{"compound": "tetragonal Cs2ZrBr5I", "space_group": "I4mm", "system": "+0.8% biaxial strain in the (100) plane", "method": "GGA-PBEsol", "remark": "without LO-TO splitting", "highest optical phonon frequency at Γ [1/cm]": 226}
{"compound": "trigonal ordered Sn0.25Ge0.75Pb2", "space_group": "P3m1", "method": "PET-MAD-S 1.6 (machine-learned potential)", "remark": "without LO-TO splitting", "highest optical phonon frequency at Γ [1/cm]": 182}
{"compound": "tetragonal ordered Sr0.5Ca0.5O", "space_group": "I4_1/amd", "system": "-1.5% uniaxial strain along [110]", "method": "r2SCAN+D3(BJ)-ATM", "lowest ω_opt(Γ) (< 0 if imaginary) [1/cm]": 139.2, "ε_∞ (isotropic average)": 3.535, "orientationally averaged refractive index in the long-wavelength limit": 1.880}
{"compound": "tetragonal Mo8Al3B", "space_group": "P422", "method": "r²SCAN", "mass density [g/cm^3]": 8.196, "nearest-neighbor distance averaged over all atoms [angstrom]": 2.453, "unit cell dimension a [angstrom]": 5.941, "lattice constant c [angstrom]": 4.933, "average of the 6 shortest interatomic distances from the Mo site [angstrom]": 2.612}